{"formula": "KScTe₂", "sg": "#166", "xc": "WC", "compression modulus [GPa]": 32}
{"formula": "B₄BiP₂Sb", "sg": "#115", "xc": "PET-OMat-S (machine-learned potential)", "compression modulus [GPa]": 114}
{"formula": "Zr4InGa", "sg": "C2/m", "xc": "PET-OMat-S (machine-learned potential)", "compression modulus [GPa]": 91}
{"formula": "PtSe₄Sn", "sg": "#74", "xc": "PET-OMAD-S (machine-learned potential)", "compression modulus [GPa]": 35}
{"formula": "BeCdHg₃S₅", "sg": "#160", "xc": "SevenNet-l3i5+D3(BJ) (machine-learned potential)", "compression modulus [GPa]": 61}
{"formula": "Cu₂HfSi₂", "sg": "#139", "xc": "SevenNet-0 (machine-learned potential)", "compression modulus [GPa]": 138}
{"formula": "VIn3O4Cl4", "sg": "Fmm2", "xc": "rVV10", "compression modulus [GPa]": 39}
{"formula": "LiSr2BiO", "sg": "P4/mmm", "xc": "SG4", "compression modulus [GPa]": 48}
{"formula": "AuNb₄", "sg": "#69", "xc": "PET-OMAD-S (machine-learned potential)", "compression modulus [GPa]": 161}
{"formula": "Ba₂FO₃Sc", "sg": "#129", "xc": "DFT (PBEsol)", "compression modulus [GPa]": 93}
{"formula": "BPdPt₂", "sg": "#74", "xc": "PET-MAD-S 1.6 (machine-learned potential)", "compression modulus [GPa]": 169}
{"formula": "Mg2LaTaO6", "sg": "R-3", "xc": "SevenNet-l3i5+D3(BJ) (machine-learned potential)", "compression modulus [GPa]": 146}